DFT results

crystal, functional, remark, closest Rh separation at the diffusion saddle point (lowest-barrier hop) [Å], height above the topmost atom of the clean surface at the saddle point of the lowest-barrier hop [Å], net atomic charge from Bader analysis at the saddle of the easiest hop [e], magnitude of the adatom's Hirshfeld spin moment at the transition state of the lowest-barrier hop [μB]
single Ir adatom on the Rh(111) surface, DFT-PBEsol, functionals disagree on its spin, 2.37, 1.85, -0.12, 0.45